Q: What does HSE06-D3(BJ)//r2SCAN+rVV10 with a ωB97M-V cluster correction give for the etch step (*CH2)SiF3 + HF(g) + NH3(g) → *CH3 + NH3(g) + SiF4(g) (HF breaking the last Si-C back bond, with NH3 as the proton's relay) on α-cristobalite SiO2(101) with 4.9 single silanols per nm² (1.63 nm² cell) (remark: r2SCAN+rVV10 missed its lab check on barriers; a barrierless path may exist; a higher saddle may lie on the way; the saddle covers only a later part of the step)?
A: The energy of the transition state with respect to the infinitely separated reactants is 0.08 eV.

Q: What does r2SCAN on r2SCAN+rVV10 geometries give for the reaction W-O + H2O → W-OH + H-O of one molecule with one W-O bond in vitreous WO3 (single typical site: bond length 1.94 Å, W under attack with 6 O neighbors, departing O with 2 W neighbors and a bond angle of 121°) (remark: barely checked against measurements; a learned potential made the glass; its cells are open ones, with large voids; probably about 0.2 eV too low, to judge by coupled cluster on molecules; the search is unsure in glasses with a metal; the highest of 2 saddles; a higher saddle may lie on the way)?
A: The ΔE‡ (relative to the separated gas molecule and glass) is 0.66 eV.

Q: What does PBE0-D3(BJ) on r2SCAN+rVV10 geometries give for the reaction Al-O + H2 → Al-H + H-O of one molecule with one Al-O bond in amorphous HfAl2O5 (at one 1.79 Å bond picked as typical, with the attacked Al bonded to 4 O, and the leaving O to 2 Al and 2 Hf at angles of 107°, 109° and 110° to the bond) (remark: barely checked against measurements; a learned potential made the glass; other bonds change too; probably about 0.2 eV too low, to judge by coupled cluster on molecules; the search is unsure in glasses with a metal; the attacked bond doesn't fully break)?
A: The ΔE‡ (relative to the separated gas molecule and glass) is 2.61 eV and the E_act with respect to the molecule's most favorable state next to the bond is 1.09 eV.

Q: What does r2SCAN+rVV10 give for the reaction Si-O + HBr → Si-Br + H-O of one molecule with one Si-O bond in B/P co-doped amorphous silica (3 B and 2 P per 14 Si, Si28B6P4O75 supercell) (single typical site: bond length 1.62 Å, Si under attack with 4 O neighbors, departing O with 2 Si neighbors and a bond angle of 142°) (remark: barely checked against measurements; the glass is a bond-switching model; probably about 0.2 eV too low, to judge by coupled cluster on molecules; the attacked bond doesn't fully break)?
A: The ΔE‡ (relative to the separated gas molecule and glass) is 1.62 eV and the E_act with respect to the molecule's most favorable state next to the bond is 2.16 eV.

Task: estimate the RPBE//r2SCAN+rVV10 result for the etch step *Ta + *OH + HF(g) → *Ta-F + H2O(g) (HF turning OH into H2O) on amorphous Ta2O5 surface with a coverage of 4.7 OH/nm² (site Ta initially bonded to O at 1.90, 1.90, 1.90, 2.04, 2.09 and 2.10 Å, 1.27 nm² cell) (remark: not checked against measurements; a higher saddle may lie on the way; one patch of a glass that a learned potential made; the saddle covers only a later part of the step; the surface is metastable, as it has a lower form).
Answer: energy of the transition state with respect to the infinitely separated reactants 0.04 eV

Q: What does r2SCAN on r2SCAN+rVV10 geometries give for the reaction Si-O + CH3OH → Si-OCH3 + H-O of one molecule with one Si-O bond in organosilicate glass (SiCOH) with one methyl group to each Si (modelled as Si22C22O33H66) (at one 1.63 Å bond picked as typical, with the attacked Si bonded to 3 O and 1 C, and the leaving O to 2 Si at an angle of 148° to the bond) (remark: barely checked against measurements; the glass is a bond-switching model; probably about 0.2 eV too low, to judge by coupled cluster on molecules)?
A: The ΔE‡ (relative to the separated gas molecule and glass) is 1.80 eV and the E_act with respect to the molecule's most favorable state next to the bond is 1.82 eV.

Task: estimate the r2SCAN+rVV10 result for the reaction Ge-S + H2 → Ge-H + H-S of one molecule with one Ge-S bond in vitreous GeS2 (for cleavage of one 2.33 Å bond selected for a low transition-state energy, where the attacked Ge has 4 S neighbors and the departing S has 3 Ge neighbors, with angles of 76° and 81° to the bond at that S) (remark: barely checked against measurements; a learned potential made the glass; probably about 0.2 eV too low, to judge by coupled cluster on molecules; a higher saddle may lie on the way).
Answer: ΔE‡ (relative to the separated gas molecule and glass) 0.58 eV and E_act with respect to the molecule's most favorable state next to the bond 0.62 eV

Q: What does PBE0-D3(BJ) on r2SCAN+rVV10 geometries give for the reaction Ge-Se + NH3 → Ge-NH2 + H-Se of one molecule with one Ge-Se bond in vitreous GeSe2 (single typical site: bond length 2.35 Å, Ge under attack with 4 Se neighbors, departing Se with 2 Ge neighbors and a bond angle of 107°) (remark: barely checked against measurements; a learned potential made the glass; probably about 0.2 eV too low, to judge by coupled cluster on molecules; the highest of 2 saddles)?
A: The ΔE‡ (relative to the separated gas molecule and glass) is 1.24 eV and the E_act with respect to the molecule's most favorable state next to the bond is 1.40 eV.